Calculated properties

Task: estimate the r²SCAN on r²SCAN+rVV10 geometries result for a surface Mo atom (bonded to O and 10 Mo, and to F of the adsorbate; 1.1 Å below the adsorbate-free surface's top heavy atom; one of 2 alike) beside intact adsorbed WF6 on Mo(110)-(2×1) with 0.5 ML of O in threefold hollow sites (coverage 0.89 per nm²).
Answer: Bader charge of Mo (ground state) 0.48 e and Bader charge of Mo (with the core hole, counting its charge) 0.06 e